Computed values

| Crystal | Symmetry | Theory | Energy of formation [eV per atom] |
|---|---|---|---|
| HfWN | P3m1 | PW91 | -0.69 |